Calculated properties

Compound & Case & Functional & Z*(La), mean [e] & Z*(Hf), mean [e] & Z*(Zr), mean [e] & Z*(O), mean [e] & Z*(Cl), mean [e] \\
\hline
cation-anion co-doped m-Hf0.5Zr0.5O2 (P21/c), La on 6.25% of cation sites, Cl on 3.12% of anion sites & stress-free, Hf15Zr15La2O62Cl2 SQS supercell, one configuration & r2SCAN+rVV10 & 4.33 & 5.18 & 5.24 & -2.62 & -1.22 \\